Simulation summary

| Crystal | Symmetry | Case | Method | Remark | Result |
|---|---|---|---|---|---|
| InCu2Sr2 | Immm | - | HSE12s | - | calculated energy gap 0.00 eV |
| InZn3LaCa | P3m1 | same cell size and shape as BaLaZn3In | HSE06 | without LO-TO splitting | highest optical phonon frequency at Γ 156 1/cm |
| Ru2HfSi2 | I4/mmm | same cell size and shape as HfNi2Si2 | MS0 | - | density of states N(E) averaged over approximately E_F ± 0.2 eV 0.569 states/eV per atom |
| Ba2HFI2 | P-4m2 | +0.8% uniaxial deformation along [110] | PBEsol | - | V/N 27.6 Å3/atom |